Ti3Ni (P4/mmm) / rev-vdW-DF2 / ΔE_f -0.22 eV per atom
CsMgAgS2 (Cmme) / optPBE-vdW / ΔE_f -1.19 eV per atom
Si2GeSn (R-3m, rhombohedral) / r2SCAN+SOC / ΔE_f 0.13 eV per atom
Li6AsP (P-6m2, hexagonal), m/n superlattice, m = 1, n = 1 / PET-OMat-S (machine-learned potential) / ΔE_f -0.72 eV per atom